{"compound": "C4ReSc3", "space_group": "#71", "method": "r2SCAN", "bulk modulus [GPa]": 202}
{"compound": "CuSiY", "space_group": "#194", "method": "r2SCAN", "bulk modulus [GPa]": 101}
{"compound": "Na2BiAuO4", "space_group": "P-1", "method": "r2SCAN", "bulk modulus [GPa]": 41}
{"compound": "Li2SiF6 (lithium silicofluoride)", "space_group": "#162", "method": "r2SCAN", "bulk modulus [GPa]": 72}
{"compound": "CMg2Ti2", "space_group": "#164", "method": "r2SCAN", "bulk modulus [GPa]": 84}
{"compound": "InPt2Tm", "space_group": "#225", "method": "PBE", "bulk modulus [GPa]": 128}
{"compound": "SmMgN2S", "space_group": "P4/nmm", "method": "r2SCAN+rVV10", "bulk modulus [GPa]": 46}
{"compound": "GaSiTc", "space_group": "#129", "method": "r2SCAN", "bulk modulus [GPa]": 202}
{"compound": "C2N2TaZr3", "space_group": "#166", "method": "r2SCAN", "bulk modulus [GPa]": 271}
{"compound": "Co2Si2O7", "space_group": "P-31m", "method": "r2SCAN", "bulk modulus [GPa]": 189}
{"compound": "BFeNi", "space_group": "#69", "method": "r2SCAN", "bulk modulus [GPa]": 246}
{"compound": "PdSiV", "space_group": "#62", "method": "r2SCAN", "bulk modulus [GPa]": 160}
{"compound": "hexagonal zirconium(II) oxide", "method": "r2SCAN", "bulk modulus [GPa]": 211}
{"compound": "LiSc3Al3Si2", "space_group": "P-62m", "method": "r2SCAN", "bulk modulus [GPa]": 91}
{"compound": "Ce2NTh", "space_group": "#129", "method": "r2SCAN", "bulk modulus [GPa]": 67}
{"compound": "Ni2SiV", "space_group": "#139", "method": "r2SCAN", "bulk modulus [GPa]": 214}
{"compound": "ScTh3", "space_group": "#221", "method": "r2SCAN", "bulk modulus [GPa]": 54}
{"compound": "ThCr2Si2-type As2BaRh2", "method": "r2SCAN", "bulk modulus [GPa]": 82}
{"compound": "LuPt", "space_group": "Pm-3m", "method": "r2SCAN", "bulk modulus [GPa]": 137}
{"compound": "GaIrSc", "space_group": "#62", "method": "r2SCAN", "bulk modulus [GPa]": 147}
{"compound": "NaLi2NbO4", "space_group": "I-42m", "method": "r2SCAN", "bulk modulus [GPa]": 51}
{"compound": "In2PPt8", "space_group": "#123", "method": "r2SCAN", "bulk modulus [GPa]": 224}
{"compound": "Cu4NiTiSe4", "space_group": "C2", "method": "r2SCAN+rVV10", "bulk modulus [GPa]": 81}
{"compound": "AlBaSn", "space_group": "#194", "method": "r2SCAN", "bulk modulus [GPa]": 40}